the gas-phase abstraction TiCl4 + CH3 → TiCl3 + CH3Cl by PBE0-D3(BJ)//ωB97X-D3(BJ) (remark: the same calculation in ωB97M-V missed its lab check on transition metals' reaction enthalpies) -> enthalpy change from reactants to products at 298 K 14.0 kJ/mol
gas-phase reaction Al(N(CH3)2)Cl2 → AlCl2 + N(CH3)2 by r2SCAN+rVV10//PBE0-D3(BJ) (remark: not checked against measurements) -> molar enthalpy of reaction at 298 K 360.6 kJ/mol
the gas-phase reaction HfBr4 + NH3 → HfBr3(NH2) + HBr by ωB97M-V//PBE0-D3(BJ) (remark: not checked against measurements) -> reaction enthalpy change, ΔH_rxn (298 K) 69.6 kJ/mol, Gibbs free energy change of the reaction at 298 K and 1 bar 59 kJ/mol, Gibbs free energy change of the reaction at 500 K and 1 bar 51 kJ/mol, Gibbs free energy change of the reaction at 700 K and 1 bar 42 kJ/mol
metathesis reaction MoO2I2 + Si2H6 → MoH(O)2I + SiH3SiH2I in the gas phase by PW6B95-D3(BJ)//ωB97X-D3(BJ) (remark: not checked against measurements) -> enthalpy change from reactants to products at 298 K 58.1 kJ/mol
gas-phase reaction BH2(SiMe3) → BH + SiHMe3 by ωB97M(2)//PBE0-D3(BJ) (remark: not checked against measurements) -> reaction enthalpy change, ΔH_rxn (298 K) 315.9 kJ/mol
gas-phase addition Nb((CH3)3CN)(N(CH3)2)3 + H2 → NbH((CH3)3CNH)(N(CH3)2)3 by ωB97M-V//ωB97X-D3(BJ) (remark: not checked against measurements) -> enthalpy change from reactants to products at 298 K 28.8 kJ/mol, reaction Gibbs free energy (T = 100 °C, p = 1 bar) 71.7 kJ/mol, reaction Gibbs free energy (T = 200 °C, p = 1 bar) 83.7 kJ/mol, reaction Gibbs free energy (T = 300 °C, p = 1 bar) 95.8 kJ/mol, reaction Gibbs free energy (T = 400 °C, p = 1 bar) 107.9 kJ/mol
gas-phase reaction SiH3OCH(CH2N(CH3)2)(CH3) → Hdmap + SiH2, Hdmap: 1-dimethylamino-2-propanol by CCSD(T)//PBE0-D3(BJ) (remark: not checked against measurements) -> molar enthalpy of reaction at 298 K 312.0 kJ/mol
the gas-phase reaction Al(N(CH3)2)2(CH3O) → Al(N(CH3)2)(CH3O) + N(CH3)2 by CCSD(T)//PBE0-D3(BJ) (remark: not checked against measurements) -> molar enthalpy of reaction at 298 K 383.1 kJ/mol
gas-phase reaction IrCl(PF3)2 + H2 → IrH(PF3)2 + HCl by PBE0-D3(BJ) (remark: not checked against measurements) -> reaction enthalpy change, ΔH_rxn (298 K) 113.9 kJ/mol, ΔrS(298 K, 1 bar) 43 J/(mol K)
gas-phase reaction Zr(NEtMe)4 + NH3 → Zr(NH2)(NEtMe)3 + HNEtMe by r2SCAN-D4//PBE0-D3(BJ) (remark: not checked against measurements) -> reaction enthalpy change, ΔH_rxn (298 K) 1.6 kJ/mol
gas-phase reaction Al(dmap)(CH3)2 → Al(CH3NCH2CH(CH3)O)(CH3)2 + CH3, dmap: 1-dimethylamino-2-propoxide by ωB97M-V//PBE0-D3(BJ) (remark: not checked against measurements) -> molar enthalpy of reaction at 298 K 330.7 kJ/mol
the gas-phase reaction MoO2I2 + SiH4 → MoO2HI + SiH3I by ωB97M(2)//PBE0-D3(BJ) (remark: not checked against measurements) -> reaction enthalpy change, ΔH_rxn (298 K) 74.4 kJ/mol
the gas-phase ligand exchange MoOCl4 + Al(C2H5)3 → MoO(C2H5)Cl3 + Al(C2H5)2Cl by CCSD(T)//ωB97X-D3(BJ) (remark: not checked against measurements) -> enthalpy change from reactants to products at 298 K -113.0 kJ/mol
gas-phase reaction BH2(iBu) → BH + isobutane by r2SCAN-D4//PBE0-D3(BJ) (remark: not checked against measurements; the program warned about an electronic state) -> reaction enthalpy change, ΔH_rxn (298 K) 374.5 kJ/mol
gas-phase abstraction Ni(EtCp)2 + H → Ni(cyclo[C(CH2CH2)CHCHCHCH])(EtCp) + H2 by r2SCAN-D4//ωB97X-D3(BJ) (remark: the same calculation in ωB97M-V missed its lab check on transition metals' reaction enthalpies) -> enthalpy change from reactants to products at 298 K -59.5 kJ/mol
vapor-phase oxidative addition (OA) step Ru(C6H6) + SiH4 → RuH(C6H6)(SiH3) by PW6B95-D3(BJ)//ωB97X-D3(BJ) (ωB97X-V for some structures) (remark: the same calculation in ωB97M-V missed its lab check on transition metals' reaction enthalpies) -> enthalpy change from reactants to products at 298 K -164.6 kJ/mol
metathesis reaction In(CH3)3 + SiH2Cl2 → In(CH3)2Cl + SiH2ClCH3 in the gas phase by CCSD(T)//ωB97X-D3(BJ) (remark: not checked against measurements) -> enthalpy change from reactants to products at 298 K -73.8 kJ/mol
protonolysis reaction InCl3(g) + HI(g) → InCl2I(g) + HCl(g) by CCSD(T)//ωB97X-D3(BJ) -> enthalpy change from reactants to products at 298 K -33.1 kJ/mol
gas-phase reaction Si(OCH3)3(CH2CH2CH3) + SiF(OSiH3)3 → SiF(OCH3)2(CH2CH2CH3) + Si(OCH3)(OSiH3)3, second reactant: a molecular model of a fluoride; surface modeled: silica by PBE0-D3(BJ)//ωB97X-D3(BJ) (remark: not checked against measurements) -> enthalpy change from reactants to products at 298 K -9.4 kJ/mol
the gas-phase reaction cyclo[CH2CH2CH2CH2CH2CH2CHCH] → cyclo[CH2CH2CH2CHCH2CH2CHCH] + H by RPBE//PBE0-D3(BJ) (remark: not checked against measurements) -> molar enthalpy of reaction at 298 K 356.4 kJ/mol
gas-phase reaction Al(CH3CH(CH2)CH3)2(Me-amd) → Al(CH3CH(CH2)CH3)(Me-amd)(CH2) + CH3CHCH3, Me-amd: N,N'-dimethylacetamidinate by CCSD(T)//PBE0-D3(BJ) (remark: not checked against measurements) -> molar enthalpy of reaction at 298 K 341.7 kJ/mol
gas-phase reaction SiCl3(CH2CH2CH3) + Si(NH2)4 → Si(NH2)3(NHSiCl2(CH2CH2CH3)) + HCl, second reactant: a molecular model of an amino group; surface modeled: silicon nitride by r2SCAN-D4//ωB97X-D3(BJ) (remark: not checked against measurements) -> enthalpy change from reactants to products at 298 K 7.4 kJ/mol
gas-phase reaction Mg(iPr)2 → MgH(iPr) + propene by r2SCAN-D4//PBE0-D3(BJ) (remark: not checked against measurements) -> reaction enthalpy change, ΔH_rxn (298 K) 74.1 kJ/mol
metathesis reaction Ta(CH3)3Cl2 + AlH3 → TaH(CH3)2Cl2 + AlH2(CH3) in the gas phase by r2SCAN-D4//ωB97X-D3(BJ) (remark: not checked against measurements) -> enthalpy change from reactants to products at 298 K -8.3 kJ/mol
metathesis reaction RhCl3 + Si2H6 → RhHCl2 + SiH3SiH2Cl in the gas phase by PW6B95-D3(BJ)//ωB97X-D3(BJ) (remark: not checked against measurements; a ground state's spin is unsure) -> enthalpy change from reactants to products at 298 K -101.6 kJ/mol
gas-phase reaction Si(CH3)3(N(C(CH3)(NCH3))(CH3)) → Si(CH3)(N(C(CH3)(NCH3))(CH3)) + C2H6 by CCSD(T)//PBE0-D3(BJ) (remark: not checked against measurements) -> molar enthalpy of reaction at 298 K 162.3 kJ/mol
gas-phase reaction SiI3OC(CH3)(CHC(CH3)(O)) → CH3C(O)CHCCH2 + SiI3OH by rev-vdW-DF2//PBE0-D3(BJ) (remark: not checked against measurements) -> molar enthalpy of reaction at 298 K 136.4 kJ/mol
gas-phase reaction SiMe3Cl + H2O → SiMe2Cl(OH) + CH4 by ωB97M-V//PBE0-D3(BJ) -> reaction enthalpy change, ΔH_rxn (298 K) -103.6 kJ/mol, Gibbs free energy change of the reaction at 298 K and 1 bar -105 kJ/mol, Gibbs free energy change of the reaction at 500 K and 1 bar -106 kJ/mol, Gibbs free energy change of the reaction at 700 K and 1 bar -106 kJ/mol
gas-phase reaction SiCl3(CH2CH2CH3) + Si(CH3)(OSiH3)3 → SiCl2(CH3)(CH2CH2CH3) + SiCl(OSiH3)3, second reactant: a molecular model of a methyl; surface modeled: a low-k organosilicate by r2SCAN-D4//ωB97X-D3(BJ) (remark: not checked against measurements) -> enthalpy change from reactants to products at 298 K -6.3 kJ/mol
gas-phase reaction Al(CH2CHCH2)Cl2 → Al(CH2CHCH)Cl + HCl by PBE0-D3(BJ) (remark: not checked against measurements) -> molar enthalpy of reaction at 298 K 243.0 kJ/mol, entropy change of the reaction at 298 K and 1 bar 128 J/(mol K)
gas-phase reaction HF + cyclo[CH2SiH2CH2SiH2] → CH3SiH2CH2SiH2F, second reactant: a molecular model of a carbosilane ring of two Si; surface modeled: a low-k organosilicate by CCSD(T)//ωB97X-D3(BJ) (remark: not checked against measurements) -> enthalpy change from reactants to products at 298 K -215.5 kJ/mol
TaF5 + (CH3)3CNH2 → Ta((CH3)3CNH)F4 + HF (protonolysis, gas phase) by ωB97M-V//ωB97X-D3(BJ) (remark: this method missed its lab check on transition metals' reaction enthalpies) -> enthalpy change from reactants to products at 298 K 50.0 kJ/mol, reaction Gibbs free energy (T = 100 °C, p = 1 bar) 59.3 kJ/mol, reaction Gibbs free energy (T = 200 °C, p = 1 bar) 62.2 kJ/mol, reaction Gibbs free energy (T = 300 °C, p = 1 bar) 64.9 kJ/mol, reaction Gibbs free energy (T = 400 °C, p = 1 bar) 67.7 kJ/mol